{"compound": "zinc blende InP", "space_group": "F-43m", "system": "Sb_i diffusion, path: the lowest for long-range travel, charge +3", "method": "DFT (PBEsol)", "remark": "a rival form or path lies close; the same calculation in r2SCAN missed its lab check", "ΔP_min, lowest principal value of the transition-state elastic dipole tensor less the orientational average of the ground-state one (P > 0 for expansion) [eV]": -5.1, "ΔP_2 (ΔP_1 ≤ ΔP_2 ≤ ΔP_3), principal values of the saddle-point elastic dipole minus the orientation-averaged ground-state dipole, positive = expansive [eV]": -4.5, "maximum eigenvalue of the elastic dipole difference P_saddle − ⟨P_gs⟩, with ⟨ ⟩ the average over orientations (positive = expansive) [eV]": 5.1}
{"compound": "amorphous In2O3", "system": "H atom (of a hydroxyl; nearest O at 0.975 and 2.05 Å; its O has In at 2.17 Å (which has 4 O), In at 2.19 Å (6 O)) at interstitial H (charge -1; as a hydroxyl; nearest metals In at 2.5 Å, In at 2.6 Å, In at 2.7 Å, In at 2.9 Å and In at 3.0 Å)", "method": "HSE06 on r2SCAN geometries", "remark": "such values missed their lab check, which had only other elements; a learned potential made the glass; it may ionize in a larger cell; metals trap two of the electrons, and in HSE06 such forms are almost never as stable as charge +1", "²H quadrupolar coupling constant (C_Q) [MHz]": 0.268, "quadrupole asymmetry parameter η": 0.04}
{"compound": "the gas-phase ligand exchange SiH2Br2 + BH3 → SiH3Br + BH2Br", "method": "r2SCAN-D4//ωB97X-D3(BJ)", "remark": "not checked against measurements", "heat of reaction ΔH at 298 K [kJ/mol]": -4.7}
{"compound": "anatase TiO2 with 1 Y for Ti and 1 P for Ti in 16 formula units", "system": "lowest arrangement found, stress-free, space group Pm", "method": "r2SCAN+rVV10", "remark": "not checked against measurements", "mean Ti–X distance (X = bonded atom) [Å]": 1.936, "shortest Ti bond length [Å]": 1.780, "effective number of nearest neighbors around Ti": 5.6, "maximum displacement d_max of Ti from its ideal site [Å]": 0.21, "mean Y–X distance (X = bonded atom) [Å]": 2.196, "shortest Y bond length [Å]": 2.123}
{"compound": "reaction Ru(acac)3* → Ru(CH3C(O)CC(CH3)O)(acac)2* + H* on Al-terminated RuAl(100) precovered with 2.5 CH3 per nm²", "system": "1.61 nm² cell, acac: acetylacetonate", "method": "harmonic transition-state theory on RPBE//rev-vdW-DF2", "remark": "any barrier to entering the layer is left out; may be too fast, as any rise to the separated fragments isn't counted", "log10 of the reactive sticking coefficient at 300 °C, neglecting site blocking by the layer": -25.7}
{"compound": "aqueous oxidation of the Si-C bond of Si(OH)2F-CH3 (a cluster model of a low-k organosilicate) by HO2⁻", "system": "reactants plus 3 explicit H2O, etchant conc. 1 M, multistep oxidative route", "method": "B3LYP-D4/C-PCM", "remark": "this method missed its lab check", "increase in Gibbs energy at 25 °C across the pair of points setting the barrier in ωB97M-V [kJ/mol]": 116.9}
{"compound": "iron adatom on copper (110)", "method": "transition-state theory on PBEsol with r2SCAN+rVV10's prefactor", "remark": "the same calculation in r2SCAN+rVV10 missed its lab check on barriers; the adatom is metastable, as it's lower once it enters or rearranges the surface; the prefactor is assumed, and may be tenfold off", "k_ex per path, adatom ↔ surface atom (T = 25 °C) [s⁻¹]": 3.3e+06, "k_ex per path, adatom ↔ surface atom (T = 100 °C) [s⁻¹]": 5.2e+07, "k_ex per path, adatom ↔ surface atom (T = 250 °C) [s⁻¹]": 1.2e+09, "k_ex per path, adatom ↔ surface atom (T = 400 °C) [s⁻¹]": 6.9e+09}
{"compound": "wurtzite AlN", "space_group": "P6_3mc", "system": "Si_Al-V_N, charge -1, spin 1/2, about Cs symmetry, nucleus: N with 1 Si at 1.87 Å and 3 Al at 1.90 to 1.93 Å, 4.13 Å from the atom with the most spin, mean of 2 alike", "method": "HSE06 hybrid DFT", "p-orbital spin population in the atom's PAW sphere [electrons]": 0.009}